With r²SCAN+rVV10, we obtain for a surface Zr atom (bonded to 6 O, and to S of the adsorbate; 1.3 Å below the adsorbate-free surface's top heavy atom) beside reacted MeSH (split into CH3S (on Zr) and H (on O)) on clean monoclinic ZrO₂(1̄11) surface (coverage 0.75 × 10¹⁴ cm⁻²) (remark: other products may be lower) a shortest Zr–O bond of 2.07 Å, a longest Zr–O bond length of 2.26 Å and a Zr–S bond length to the adsorbate of 2.63 Å.